Calculated properties

At the r2SCAN+rVV10 level, Tl5SbS6 in C2/m shows a minimum thallium–sulfur bond distance d_min of 2.74 Å and a minimum antimony–sulfur bond distance d_min of 2.76 Å. According to r²SCAN, tetragonal Ca2InSi2 in #127 has a smallest silicon–silicon separation d_min of 2.36 Å, a minimum indium–silicon bond distance d_min of 2.87 Å and a minimum calcium–silicon bond distance d_min of 3.09 Å. According to r²SCAN, tetragonal Mg2Rh5AuB2 in #127 has a minimum rhodium–boron bond distance d_min of 2.11 Å, a minimum magnesium–boron bond distance d_min of 2.68 Å and a minimum rhodium–gold bond distance d_min of 2.70 Å. According to r2SCAN+rVV10, Cs2NaBiCl6 in R-3 has a minimum bismuth–chlorine bond distance d_min of 2.69 Å, a minimum sodium–chlorine bond distance d_min of 2.70 Å and a minimum cesium–chlorine bond distance d_min of 3.65 Å.